Calculated properties

At the scalar-relativistic r2SCAN level, an isolated pair of neutral Br and Ru atoms (lowest electronic state found, the interaction energy over the bare nuclei's repulsion) (remark: not checked against measurements) shows a screening function Φ(R = 0.7 Å) of 0.0231, a screening function Φ(R = 0.8 Å) of 0.0164, a screening function Φ(R = 0.9 Å) of 0.0116, a screening function Φ(R = 1 Å) of 0.00810, a screening function Φ(R = 1.1 Å) of 0.00555 and a screening function Φ(R = 1.2 Å) of 0.00379. According to scalar-relativistic r2SCAN, an isolated pair of neutral As and Xe atoms (lowest electronic state found, the interaction energy over the bare nuclei's repulsion) (remark: not checked against measurements) has a screening function Φ(R = 3.5 Å) of 1.08e-05 and a screening function Φ(R = 3.75 Å) of 3.7e-06. At the scalar-relativistic r2SCAN level, a two-atom system of uncharged Li and Xe in free space (lowest electronic state found, interaction energy divided by the bare nuclear Coulomb repulsion) (remark: not checked against measurements) shows a screening function Φ(R = 1.4 Å) of 0.00772, a screening function Φ(R = 1.5 Å) of 0.00594, a screening function Φ(R = 1.6 Å) of 0.00452, a screening function Φ(R = 1.8 Å) of 0.00257, a screening function Φ(R = 2 Å) of 0.00144 and a screening function Φ(R = 2.2 Å) of 0.000815. According to scalar-relativistic r2SCAN, a two-atom system of uncharged Ga and Se in free space (lowest electronic state found, interaction energy divided by the bare nuclear Coulomb repulsion) (remark: not checked against measurements) has a screening function Φ(R = 2 Å) of -0.000415.